Simulation summary

According to r2SCAN, Cu substituting for Zn in La2ZnVO6 (R-3) (1 in 4) has a net spin magnetic moment per cell of 3 μB and a maximum local spin moment of 0.742 μB.